Simulation summary

| Formula | System | Method | Remark | Result |
|---|---|---|---|---|
| amorphous In-Ga-Zn oxide (In:Ga:Zn = 1:4:1) | Ga atom (bonded to 5 O; 3.34 Å from the defect) at an O vacancy (charge 0; the missing O was bonded to 1 In and 2 Ga; nearest metals Ga at 1.8 Å, In at 1.8 Å, Ga at 2.6 Å, Ga at 3.3 Å and Ga at 3.3 Å) | r²SCAN | such values missed their lab check; a learned potential made the glass | quadrupole coupling C_Q of ⁷¹Ga 4.0 MHz; field-gradient asymmetry η 0.70 |
| amorphous Ga-Zn mixed oxide with a molar Ga-to-Zn ratio of 1:1 | Ga atom (bonded to 4 O at 1.83 to 1.89 Å) (the 2nd highest in coupling of 3 such), undefected host, quenched structure no. 7 | r²SCAN with semicore states | such values missed their lab check; a learned potential made the glass | quadrupole coupling C_Q of ⁷¹Ga 16.6 MHz |
| amorphous indium gallium zinc oxide with an atomic ratio of In:Ga:Zn = 2:3:1 | Ga atom (bonded to 4 O at 1.85 to 1.87 Å), undefected host, quenched structure no. 3 | LAK on r²SCAN geometries | such values missed their lab check; a learned potential made the glass | quadrupole coupling C_Q of ⁷¹Ga 25.2 MHz |
| amorphous In-Ga mixed oxide with a molar In-to-Ga ratio of 1:1 | Ga atom (bonded to 4 O; 3.64 Å from the defect) at an O vacancy holding one H (charge +1; as H on metal; the missing O was bonded to 1 In and 2 Ga; nearest metals Ga at 1.9 Å, In at 2.2 Å, Ga at 2.4 Å, Ga at 2.9 Å and Ga at 3.5 Å) | LAK on r²SCAN geometries | such values missed their lab check; a learned potential made the glass; the sign means little, as η is near 1 | quadrupole coupling C_Q of ⁷¹Ga 9.5 MHz |
| amorphous Ga-Zn mixed oxide with a molar Ga-to-Zn ratio of 1:2 | Ga atom (bonded to 4 O; 2.72 Å from the defect) at interstitial H (charge -1; as a hydroxyl; nearest metals Zn at 2.5 Å, Zn at 2.6 Å, Ga at 2.7 Å, Zn at 2.7 Å and Ga at 2.7 Å) | r²SCAN | such values missed their lab check; a learned potential made the glass; metals trap two of the electrons, and in HSE06 such forms are almost never as stable as charge +1; includes a lasting rearrangement of the glass | quadrupole coupling C_Q of ⁷¹Ga 18.9 MHz; field-gradient asymmetry η 0.79 |
| amorphous Ga-Zn oxide (Ga:Zn = 5:1) | Ga atom (with a share of the trapped electrons; neighbours O at 1.88, 1.92 and 1.95 Å; nearest metal Ga at 2.49 Å; 4.66 Å from the defect) at interstitial H (charge -1; as a hydroxyl; nearest metals Ga at 2.4 Å, Ga at 2.5 Å, Ga at 2.6 Å, Ga at 2.6 Å and Ga at 2.9 Å) | LAK on r²SCAN geometries | such values missed their lab check; a learned potential made the glass; metals trap two of the electrons; includes a lasting rearrangement of the glass; the sign means little, as η is near 1 | quadrupole coupling C_Q of ⁷¹Ga -16.2 MHz; field-gradient asymmetry η 0.99 |
| amorphous Ga-Zn mixed oxide with a molar Ga-to-Zn ratio of 2:1 | Ga atom (bonded to 4 O; 3.12 Å from the defect) at an O vacancy holding one H (charge +1; as H on metal; the missing O was bonded to 2 Ga and 1 Zn; nearest metals Zn at 1.7 Å, Ga at 1.8 Å, Ga at 3.1 Å, Ga at 3.3 Å and Ga at 3.3 Å) | LAK on r²SCAN geometries | such values missed their lab check; a learned potential made the glass | quadrupole coupling C_Q of ⁷¹Ga 14.6 MHz |
| amorphous In-Ga mixed oxide with a molar In-to-Ga ratio of 1:2 | Ga atom (neighbours O at 1.83, 1.83 and 1.84 Å; H at 1.60 Å; nearest metal Ga at 3.10 Å; 1.6 Å from the defect) at an O vacancy holding one H (charge +1; as H on metal; the missing O was bonded to 1 In and 2 Ga; nearest metals Ga at 1.7 Å, In at 2.0 Å, Ga at 2.6 Å, Ga at 3.3 Å and In at 3.4 Å) | HSE06 on r²SCAN geometries | such values missed their lab check; a learned potential made the glass | quadrupole coupling C_Q of ⁷¹Ga -10.0 MHz; field-gradient asymmetry η 0.49 |
| amorphous Ga2O3 | Ga atom (bonded to 5 O at 1.89 to 2.02 Å) (the lower in coupling of 2 such), defect-free, quenched sample 5 | LAK on r²SCAN geometries | such values missed their lab check; a learned potential made the glass | quadrupole coupling C_Q of ⁷¹Ga -8.0 MHz |
| amorphous Ga-Zn mixed oxide with a molar Ga-to-Zn ratio of 1:5 | Ga atom (bonded to 4 O at 1.81 to 1.90 Å), undefected host, quenched structure no. 7 | r²SCAN with semicore states | such values missed their lab check; a learned potential made the glass | quadrupole coupling C_Q of ⁷¹Ga -10.4 MHz |
| amorphous In-Ga-Zn oxide (In:Ga:Zn = 2:1:2) | Ga atom (bonded to 5 O at 1.82 to 2.22 Å), defect-free, quenched sample 6 | LAK on r²SCAN geometries | such values missed their lab check; a learned potential made the glass | quadrupole coupling C_Q of ⁷¹Ga 35.2 MHz |
| amorphous In-Ga oxide (In:Ga = 1:5) | Ga atom (neighbours O at 1.86, 1.91, 2.06 and 2.12 Å; H at 1.58 Å; nearest metal Ga at 3.17 Å; 1.58 Å from the defect) at an O vacancy holding one H (charge -1; as H on metal; the missing O was bonded to 3 Ga; nearest metals Ga at 1.6 Å, Ga at 1.8 Å, Ga at 2.5 Å, Ga at 3.4 Å and Ga at 3.6 Å) | LAK on r²SCAN geometries | such values missed their lab check; a learned potential made the glass; metals trap two of the electrons, and in HSE06 such forms are almost never as stable as charge +1 | quadrupole coupling C_Q of ⁷¹Ga -17.7 MHz; field-gradient asymmetry η 0.78 |
| amorphous InGaZnO4 (cooled at 3 K/ps) | Ga atom (bonded to 5 O; 3.64 Å from the defect) at interstitial H (charge +1; as a hydroxyl; nearest metals Ga at 2.4 Å, Zn at 2.5 Å, In at 2.9 Å, Zn at 3.0 Å and Ga at 3.3 Å) | LAK on r²SCAN geometries | such values missed their lab check; a learned potential made the glass; the sign means little, as η is near 1 | quadrupole coupling C_Q of ⁷¹Ga -17.0 MHz |
| amorphous indium gallium zinc oxide with an atomic ratio of In:Ga:Zn = 3:2:1 | Ga atom (bonded to 4 O at 1.82 to 1.89 Å) (the lower in coupling of 2 such), undefected host, quenched structure no. 7 | r²SCAN with semicore states | such values missed their lab check; a learned potential made the glass | quadrupole coupling C_Q of ⁷¹Ga 15.6 MHz |
| amorphous In-Ga mixed oxide with a molar In-to-Ga ratio of 2:1 | Ga atom (bonded to 5 O; 2.27 Å from the defect) at interstitial H (charge -1; as a hydroxyl; nearest metals Ga at 2.3 Å, Ga at 2.4 Å, In at 2.6 Å, In at 2.8 Å and Ga at 3.0 Å) | HSE06 on r²SCAN geometries | such values missed their lab check; a learned potential made the glass; it may ionize in a larger cell; metals trap two of the electrons, and in HSE06 such forms are almost never as stable as charge +1; includes a lasting rearrangement of the glass | quadrupole coupling C_Q of ⁷¹Ga 16.1 MHz |
| amorphous indium gallium zinc oxide with an atomic ratio of In:Ga:Zn = 1:1:2 | Ga atom (with a share of the trapped electrons; neighbours O at 1.84, 1.98 and 1.98 Å; nearest metal Ga at 2.48 Å; 1.42 Å from the defect) at an O vacancy with one H 2.1 Å away (charge -1; as H on metal; the missing O was bonded to 2 Ga and 1 Zn; the metals nearest to the vacant site are Ga at 1.4 Å, Ga at 1.4 Å, Zn at 2.1 Å, In at 3.1 Å and Zn at 3.1 Å) | r²SCAN | such values missed their lab check; a learned potential made the glass; metals trap two of the electrons, and in HSE06 such forms are almost never as stable as charge +1 | quadrupole coupling C_Q of ⁷¹Ga -32.5 MHz; field-gradient asymmetry η 0.81 |
| amorphous indium gallium zinc oxide with an atomic ratio of In:Ga:Zn = 1:2:1 | Ga atom (bonded to 4 O; 2.46 Å from the defect) at interstitial H (charge +1; as a hydroxyl; nearest metals Ga at 2.5 Å, In at 2.7 Å, In at 3.0 Å, Zn at 3.0 Å and Ga at 3.1 Å) | LAK on r²SCAN geometries | such values missed their lab check; a learned potential made the glass | quadrupole coupling C_Q of ⁷¹Ga 10.9 MHz |